{"compound": "Ti2NiAl3", "space_group": "P63/mmc", "method": "HISS", "remark": "doubtful", "volume [Å³/atom]": 14.7}
{"compound": "rhombohedral In4Ga3Sb7", "space_group": "R3", "system": "V_Sb^0 (site 1 of 3), 28-atom supercell, elemental reference states", "method": "r²SCAN", "formation energy [eV]": 2.75}
{"compound": "hexagonal Au2Sb (0001) surface", "space_group": "P63/mmc", "system": "t_film = 12.8 Å", "method": "HSE06", "work function [eV]": 4.51}
{"compound": "rhombohedral MgScAu4Al2", "space_group": "R-3m", "system": "V_Au^0 (next to 4 Al, 6 Au, 1 Mg and 3 Sc), 32-atom supercell, elemental reference states", "method": "HSE06", "remark": "doubtful: it includes the strain energy of another functional's geometry", "formation energy [eV]": 0.89}
{"compound": "monoclinic Ca2PdAu (010) surface", "space_group": "P21/m", "system": "t_film = 6.7 Å", "method": "WC", "density of states within about 0.2 eV of the Fermi level [states/eV per atom]": 0.560}
{"compound": "orthorhombic GaAl2As3 (100) surface", "space_group": "Cmc21", "system": "t_film = 12.0 Å", "method": "r²SCAN", "ionization energy [eV]": 5.53}
{"compound": "tetragonal Ti3Ru2Pt (110) surface", "space_group": "P4/mmm", "system": "t_film = 8.8 Å", "method": "PET-OMat-S (machine-learned potential)", "surface energy [J/m2]": 1.84}
{"compound": "Mg2MnI6", "system": "V_Mg^0 in a sheet, 36-atom supercell, elemental reference states", "method": "SevenNet-0 (machine-learned potential)", "formation energy [eV]": 2.92}